Crystal & System & Method & Remark & Result \\
\hline
reaction Ir(hfac)(CO)2* → Ir(hfac)(CO)* + CO* on Ir(111) precovered with 4.3 C2H5 per nm² & 1.61 nm² cell, hfac: hexafluoroacetylacetonate & rev-vdW-DF2 & this method missed its lab check on clean surfaces' barriers & transition-state energy relative to the adsorbed reactant 0.29 eV; coverage-induced shift of the transition-state energy from its clean-surface value, both relative to the gas phase 1.05 eV \\
H loss from cyclo[CCH2CH2CHCHCH2CH2CH]* to the surface, giving cyclo[CCH2CH2CHCHCH2CHCH]* + H*, on Rh(100) & - & optB88-vdW//rev-vdW-DF2 & the same calculation in rev-vdW-DF2 missed its lab check & transition-state energy relative to the adsorbed reactant 0.16 eV \\